Calculated properties

RbKPbS2 in C2/m was studied in r2SCAN+rVV10, where its valence-band separation Ev1 − Ev2 equals 0.25 eV. C8H24N4P4 in I41/a was studied in r2SCAN+rVV10, where its valence-band separation Ev1 − Ev2 equals 0.06 eV. Within r2SCAN, ErI3O9 in P21/c, monoclinic is found to have a valence-band separation Ev1 − Ev2 of 0.00 eV. C11H12N4O in C2/c was studied in r2SCAN+rVV10, where its valence-band separation Ev1 − Ev2 equals 0.00 eV. Within r2SCAN, Ca3PbC4O12 in R32, rhombohedral is found to have a valence-band separation Ev1 − Ev2 of 0.20 eV. Within r2SCAN+rVV10, YPrCl3 in C2/m, monoclinic is found to have a valence-band separation Ev1 − Ev2 of 0.15 eV. Within r2SCAN+rVV10, TlLi2I2Br in P-4m2, tetragonal is found to have a valence-band separation Ev1 − Ev2 of 0.22 eV. Y2O5C in Cmcm, orthorhombic was studied in r2SCAN, where its valence-band separation Ev1 − Ev2 equals 0.12 eV. BeRb2SiO4 in Fddd, orthorhombic was studied in r2SCAN, where its valence-band separation Ev1 − Ev2 equals 0.00 eV. WMo3Se2S6 in P3m1 was studied in r2SCAN+rVV10, where its valence-band separation Ev1 − Ev2 equals 0.09 eV. CdSrCsBr5 in C2/c, monoclinic was studied in r2SCAN+rVV10, where its valence-band separation Ev1 − Ev2 equals 0.00 eV. TeSe3O in P1, triclinic was studied in r2SCAN+rVV10, where its valence-band separation Ev1 − Ev2 equals 0.61 eV. CuCaN in Cmcm, orthorhombic was studied in r2SCAN, where its valence-band separation Ev1 − Ev2 equals 0.00 eV. ZnAg2Br2Cl2 in Pmn21, orthorhombic was studied in r2SCAN+rVV10, where its valence-band separation Ev1 − Ev2 equals 0.00 eV. Ba6Sb2PN in P21/c, monoclinic was studied in r2SCAN+rVV10, where its valence-band separation Ev1 − Ev2 equals 0.00 eV. Sm2DyErN4 in P2/m was studied in r2SCAN, where its valence-band separation Ev1 − Ev2 equals 0.00 eV.